Al2NP [R3m], (11-20) surface, 8.6 Å film by DFT (PBEsol) => γ_surf 0.54 J/m2
Ruddlesden-Popper Ba2PbO4 [I4/mmm], (001) surface, 19.9 Å film by WC (remark: doubtful: it includes the strain energy of another functional's geometry) => γ_surf 0.59 J/m2
TaW [Cmmm], (010) surface, 11.6 Å film by MACE-MPA-0 (machine-learned potential) => γ_surf 2.79 J/m2
BaZn2Sn2 [P4/nmm], (100) surface, 4.7 Å film by PET-OMat-S (machine-learned potential) => γ_surf 0.50 J/m2
rock-salt TaC [Fm-3m], (110) surface, 14.1 Å film by r2SCAN+D3(BJ) => γ_surf 3.92 J/m2; vs observed: TaC (phase not stated): mean surface energy = 1.29 J/m² (1373 K)
ordered Ta0.5Nb0.5N [P-6m2], (11-20) surface, 8.8 Å film by DFT-LDA => γ_surf 3.51 J/m2
ordered Hf0.5Zr0.5N [P-6m2], (11-20) surface, 4.7 Å film by DFT (PBEsol) => γ_surf 2.81 J/m2
Sr4As2O [I4/mmm], (100) surface, 7.2 Å film by SevenNet-0 (machine-learned potential) => γ_surf 0.50 J/m2